Calculated properties

## bare Si(100)-p(2×2) surface with asymmetric dimers, one impact of a neutral 35 eV Ar atom, at normal incidence, aiming point 0.1 Å from the highest Si atom, line of incidence 0.10 Å from surface Si and 1.82 Å from Si at a depth of 1.4 Å, substrate at 0 K, when the force on the projectile peaks
r2SCAN molecular dynamics results
remark: one trajectory, not a mean
force felt by the impacting particle: 52.9 eV/Å
rNN(projectile–Si): 1.44 Å
instantaneous penetration depth of the projectile from the topmost host atom (negative above it): -1.19 Å
projectile's kinetic energy: 13.99 eV

## uncovered Pt(111) substrate, one impact of a neutral 6.8 eV Xe atom, incidence angle 45° from the surface normal, impact parameters 0.70 and 1.57 Å to two top-layer Pt atoms, slab at 0 K, at peak force on the projectile
r2SCAN molecular dynamics results
remark: one trajectory, not a mean
force felt by the impacting particle: 11.6 eV/Å
rNN(projectile–Pt): 2.17 Å
instantaneous penetration depth of the projectile from the topmost host atom (negative above it): -1.77 Å
projectile's kinetic energy: 2.55 eV